First-principles data

According to DFT-PBEsol, an extra H atom at an interstitial site in an amorphous Al2O3 stack between TiN(001) electrodes, O-enriched by 5.2 per nm² (3.2 Å inside the electrode from interface 1, 8.6×10¹³ per cm²) (remark: one site in one model) has a Q_Bader(H) of -0.33 e.